Simulation summary

* monoclinic CsNa2Cl3·2H2O (C2/c, No. 15): r2SCAN hole effective mass along a* 1.0 mₑ
* rhombohedral In2BiRbBr6 (R3, No. 146): r2SCAN+rVV10 theoretical min. direct gap (incl. SOC) 2.03 eV